Eu2Pr in I4/mmm by r²SCAN -> formation energy per atom 0.01 eV per atom
Y2ZrN in Immm by r2SCAN+rVV10 -> crystal density 5.31 g/cm³, ΔE vs. competing phases 97 meV atom⁻¹, cohesive energy 5.82 eV per atom, density of states at the Fermi level 0.83 per eV per atom